Simulation summary

single Rh adatom at a B-type step on Rh(111) with Ge in every other edge site
functional: RPBE
remark: the same calculation in r2SCAN+rVV10 missed its lab check on metal adatoms; the adatom is metastable, as it's lower once it enters or rearranges the surface; the added element's arrangement is assumed
adsorption energy at the step's foot, from the free atom (negative if bound): -4.386 eV